Calculated properties

1. amorphous InGaZnO4 of low density (4.75 g/cm³), Ga atom (bonded to 5 O at 1.83 to 2.21 Å), defect-free, quenched sample 7: LAK on r²SCAN geometries (remark: such values missed their lab check; a learned potential made the glass) nuclear quadrupole coupling constant C_Q of ⁷¹Ga -27.4 MHz